DFT results

Measurements on unstrained BaO (NaCl type, Fm-3m) find a smallest direct gap of 3.98 eV (single crystal, 2 K, direct gap at X point). hybrid DFT (HSE06) predicts that rock salt BaO ([001]–[110] shear strain: +4.5%) has a calculated min. direct gap of 3.328 eV, a strain-induced change in total energy of 4.814 meV/atom and a τ_shear of 1.676 GPa.